When Ga2Pt2Rh (space group #164) is calculated with r2SCAN, the Rh 4d partial density of states at the Fermi level per eV per Rh atom is 0.29, the Pt 5d partial density of states at the Fermi level per eV per Pt atom is 0.14, the Ga 4s partial density of states at the Fermi level per eV per Ga atom is 0.027 and the Ga 4p partial density of states at the Fermi level per eV per Ga atom is 0.11.